Simulation summary

Task: estimate the HSE06 on r2SCAN geometries result for a Zn atom (neighbours O at 1.91, 1.94 and 2.03 Å; H at 1.64 Å; nearest metal Zn at 2.99 Å; 1.64 Å from the defect) at an O vacancy with one H 4.0 Å away (charge -1; as H on metal; the missing O was bonded to 2 Ga and 2 Zn; the metals nearest to the vacant site are Ga at 1.3 Å, Zn at 1.8 Å, Zn at 2.1 Å, Zn at 3.2 Å and Zn at 3.4 Å) in amorphous Ga-Zn oxide (Ga:Zn = 1:1) (remark: such values missed their lab check; a learned potential made the glass; metals trap two of the electrons).
Answer: ⁶⁷Zn quadrupolar coupling constant C_Q 16.9 MHz and quadrupolar asymmetry parameter ηQ 0.83

Q: What does RPBE//rev-vdW-DF2 give for SiHI2 on Si-terminated IrSi(011) (cell axes b < a < c) pre-covered with 5.1 F/nm² (1.57 nm² cell) (remark: the same calculation in rev-vdW-DF2 missed its lab check on clean surfaces)?
A: The ΔEf (vs. HI(g), SiH4(g), H2(g)) is -1.61 eV.

Q: What does binary-encounter-Bethe (BEB) theory on G0W0 levels//ωB97X-D3(BJ) give for gaseous TiCl3(OH) (name: trichloro(hydroxo)titanium) (remark: not checked against measurements)?
A: The electron-impact total ionization cross section (TICS) at 100 eV is 15.0 Å², the electron-impact total ionization cross section (TICS) at 200 eV is 11.9 Å², the electron-impact total ionization cross section (TICS) at 500 eV is 6.99 Å² and the electron-impact total ionization cross section (TICS) at 1000 eV is 4.24 Å².

Task: estimate the HSE result for a complex of F incorporated on the O sublattice and Ge incorporated on the Y sublattice in C-type yttrium(III) oxide (in its lowest form at each charge) (remark: not checked against measurements).
Answer: algebraically smallest eigenvalue of Pij, the elastic dipole tensor, in the 0 charge state (positive if the crystal expands) 3.4 eV, intermediate principal elastic dipole component, charge 0 (sign convention: positive = expansive) 4.1 eV and largest principal value of the elastic dipole tensor in charge state 0 (positive for lattice expansion) 7.3 eV

Task: estimate the r²SCAN result for (0001) cleavage through a layer of substitutional Y on Ru sites in hexagonal ruthenium metal [P63/mmc, no. 194] (3.95 Y per nm² or 1 per 4 primitive cells of the plane, neutral cell, cut between atomic planes 2.13 Å apart) (remark: not checked against measurements).
Answer: energy per unit cross-sectional area to cleave into two relaxed surfaces 3.99 J m⁻²

Task: estimate the PBEsol ΔSCF on r2SCAN+rVV10 geometries result for a C atom (bonded to 3 H and C; one of 4 alike) of intact adsorbed Si(OEt)4 on MgO(100) (clean surface) (coverage 0.71 per nm²) (remark: its lab check passed, but had no case like this).
Answer: EB(C 1s) (adsorbate-free surface E_vac = 0, calibrated to one experimental line) 289.63 eV

Task: estimate the rev-vdW-DF2 result for an ordered monolayer of the alcohol C4H10O (R-OH → RO* + ½ H2, R = butyl) on bare Au(111) (5.49 molecules per nm², 2 per cell) (remark: without the herringbone reconstruction).
Answer: tail gauche bond count 0 per cell, average number of bonds to the surface 2 per molecule and average length of the bonds between the molecule's oxygen and surface gold 2.26 Å

Q: What does r²SCAN give for an O atom (of a hydroxyl; neighbours Ga at 2.10 Å (which has 5 O), In at 2.14 Å (5 O), In at 2.33 Å (6 O); H at 0.973 Å; 0.97 Å from the defect) at interstitial H (charge -1; as a hydroxyl; nearest metals Ga at 2.6 Å, In at 2.7 Å, In at 2.8 Å, In at 3.0 Å and In at 3.4 Å) in a-InGaZnO (In:Ga:Zn = 3:2:1) (remark: not checked against measurements; a learned potential made the glass; it may ionize in a larger cell; metals trap two of the electrons, and in HSE06 such forms are almost never as stable as charge +1; without the cell's charged background, about 0.2 eV higher per unit of positive charge; with the core hole its sign may differ)?
A: The O 1s BE shift (initial state only) vs. mean O BE of the defect-free film is 0.77 eV and the O 1s binding energy shift in the initial-state approximation, relative to the same atom without the defect is 0.85 eV.

Q: What does ωB97M-V//ωB97X-D3(BJ) give for the gas-phase reaction SiBr2(OH)2 + H2O → SiBr(OH)3 + HBr (remark: this method missed its lab check on activation energies; part of the path wasn't followed, so the barrier may be higher)?
A: The activation enthalpy at 298 K relative to the separated reactants on the singlet surface is 43.9 kJ/mol.

Task: estimate the r2SCAN with a full core hole result for an O atom (neighbours Ga at 1.95 Å (which has 6 O), In at 2.00 Å (4 O), In at 2.08 Å (5 O)) in amorphous oxide of In and Ga in the atomic ratio 3:1 (defect-free, quenched sample 5, 1 eV broadening, energy scale calibrated to ZnO's measured peak) (remark: such values missed their lab check; a learned potential made the glass).
Answer: photon energy of the 5th of 5 absorption maxima at the oxygen K edge 544.3 eV

Q: What does r2SCAN-D4/SMD//B3LYP-D4 with no outer waters give for the aqueous equilibrium [Cu(H2PO4)2(H2O)4] + H2PO4⁻ ⇌ [Cu(H2PO4)3(H2O)2]⁻ + 2 H2O (ligand, in any protonation state: phosphate) (remark: the same calculation in ωB97M-V/SMD missed its lab check; the method's mean absolute error on like measurements is 10.1 log units)?
A: The log10 K_assoc at T = 25 °C is 6.5.

Q: What does r2SCAN+rVV10 give for a surface N atom (bonded to Ga, and to C of the adsorbate; 1.9 Å above the adsorbate-free surface's top heavy atom) beside reacted W(CO)6 (split into C6O5W (on Ga and N) and O (on Ga)) on GaN(10-10) (clean surface) (coverage 1.01 per nm²) (remark: other products may be lower)?
A: The d(N–Ga) is 1.93 Å and the d(N–C_ads) is 1.18 Å.

Task: estimate the ωB97M-V//ωB97X-D3(BJ) result for the gas-phase dissociation Sc(vinyl)3⁻ (rearranged) → Sc(vinyl)2 + C2H3⁻ (remark: not checked against measurements).
Answer: fragmentation energy at 0 K 3.12 eV

Q: What does HSE06 on r2SCAN geometries give for a Zn atom (bonded to 4 O; 3.92 Å from the defect) (the lower in coupling of 2 such) at an O vacancy holding one H (charge +1; as H on metal; the missing O was bonded to 1 Ga and 3 Zn; nearest metals Zn at 1.9 Å, Zn at 1.9 Å, Ga at 2.4 Å, Zn at 3.0 Å and Ga at 3.4 Å) in a-InGaZnO (In:Ga:Zn = 1:3:2) (remark: such values missed their lab check; a learned potential made the glass; the sign means little, as η is near 1)?
A: The ⁶⁷Zn quadrupolar coupling constant C_Q is -20.5 MHz.

Task: estimate the DD-r2SCAN result for a complex of Ge incorporated on the Al sublattice and an O vacancy in alpha-aluminium oxide (net spin 0 μB at charge +1 and 1 μB at charge 0) (remark: such values missed their lab check).
Answer: photon energy of vertical emission on electron capture at charge +1, if radiative 1.81 eV, optical ionization energy (vertical) for electron detrapping from charge 0 4.83 eV, vertical emission energy for radiative capture of a hole by the defect in charge state 0 5.32 eV and vertical optical transition energy for hole ionization at q = +1 8.34 eV

Q: What does HSE give for In on Hf's site in HfO2 [Pca21] (charge -2, spin 1/2, about C1 symmetry, nucleus: In with 5 O at 2.15 to 2.41 Å, part of the defect and with the most spin) (remark: this charge is never the stable one; the electron may be partly the host's own)?
A: The quadrupolar coupling constant CQ of ¹¹⁵In is -110 MHz, the electric field gradient asymmetry parameter is 0.33, the atomic spin population (Voronoi partitioning) is 0.430 electrons, the s contribution to the site's PAW-sphere spin magnetisation is 0.420 electrons, the p-orbital spin population in the atom's PAW sphere is 0.026 electrons and the atomic d spin population ρd (PAW sphere) is 0.003 electrons.

Q: What does binary-encounter-Bethe (BEB) theory on G0W0 levels//ωB97X-D3(BJ) give for gaseous ScCl2I (name: dichloroiodoscandium) (remark: not checked against measurements)?
A: The electron-impact total ionization cross section (TICS) at 12 eV is 0.739 Å², the electron-impact total ionization cross section (TICS) at 15 eV is 3.49 Å², the electron-impact total ionization cross section (TICS) at 20 eV is 7.53 Å², the electron-impact total ionization cross section (TICS) at 30 eV is 12.3 Å², the electron-impact total ionization cross section (TICS) at 50 eV is 15.4 Å² and the electron-impact total ionization cross section (TICS) at 70 eV is 15.6 Å².

Task: estimate the optB86b-vdW on r2SCAN geometries result for Au diffusion by exchange with a vacancy in hexagonal hafnium [P63/mmc, no. 194] (on Hf's site, paired with a vacancy of Hf) (remark: not checked against measurements).
Answer: in-plane migration barrier, (001) plane 0.78 eV, upper bound on the 3D migration barrier 0.95 eV, peak energy of the highest impurity–vacancy exchange step, measured from the most strongly bound impurity–vacancy pair 0.78 eV and binding energy of the solute–vacancy pair (positive values mean binding) 0.11 eV

Q: What does G0W0@r2SCAN + r2SCAN relaxation energies give for Pt incorporated on the Ba sublattice in rhombohedral barium titanium oxide [R3m, no. 160] (remark: spin-orbit coupling matters here, and is left out; less sure for a partly filled d or f shell; an unsure finite-size correction; the carriers may be the host's own; a charge may not be stable; the host's gap is unsure; a doubtful quasiparticle; not converged with the cell's size; not checked against measurements)?
A: The (6+/5+) level relative to the valence band maximum is 0.21 eV.

Q: What does r2SCAN with a full core hole give for an O atom (of a hydroxyl; neighbours Ga at 1.87 Å (which has 4 O), Ga at 1.89 Å (5 O); H at 1.016 Å; 1.02 Å from the defect) at interstitial H (charge +1; as a hydroxyl; nearest metals Ga at 2.3 Å, Ga at 2.6 Å, In at 2.7 Å, Ga at 2.8 Å and In at 3.0 Å) in a-InGaZnO (In:Ga:Zn = 1:2:1) (1 eV broadening, energy scale calibrated to ZnO's measured peak) (remark: such values missed their lab check; a learned potential made the glass)?
A: The O K-edge absorption threshold (taken at a cross-section of 0.25 Mb) is 534.35 eV, the centre of gravity of the oxygen K-edge X-ray absorption spectrum over 528–548 eV is 539.99 eV, the energy position of peak 1 of 2 in the O K-edge X-ray absorption near-edge structure is 538.1 eV and the position of the 2nd of 2 oxygen K-edge absorption peaks is 547.2 eV.

Task: estimate the RPBE//rev-vdW-DF2 result for the reaction Ru(tmm)(CO)3* → Ru(CH2C(CH)CH2)(CO)3* + H* on Al-terminated RuAl(100) precovered with 3.1 CH3CH(CH2)CH3 per nm² (1.61 nm² cell, tmm: trimethylenemethane).
Answer: transition-state energy referenced to the vapor-phase reactant 3.14 eV and ΔETS relative to the clean surface (gas-phase reference for both) 1.94 eV

Q: What does rev-vdW-DF2 on r2SCAN+rVV10 geometries give for a single Mn adatom on free-standing pristine monolayer h-BN under 2% biaxial tensile strain (remark: the same calculation in r2SCAN+rVV10 missed its lab check)?
A: The binding energy at the most stable site, relative to the free atom (positive = bound) is 0.16 eV and the transition-state energy for penetration relative to the free atom is 5.39 eV.

Task: estimate the HSE result for P on Si's site next to P on Si's site in Si2N2O [Cmc21] (charge -1, spin 1/2, about C1 symmetry, nucleus: O with 2 Si at 1.62 Å, 3.16 Å from the atom with the most spin) (remark: this charge is never the stable one).
Answer: p-orbital spin population in the atom's PAW sphere 0.015 electrons

Q: What does binary-encounter-Bethe (BEB) theory on G0W0 levels//ωB97X-D3(BJ) give for gaseous Mg(EtCp)(NH2) (name: amido(ethylcyclopentadienyl)magnesium) (remark: this method missed its lab check)?
A: The peak electron-impact TICS is 23.5 Å².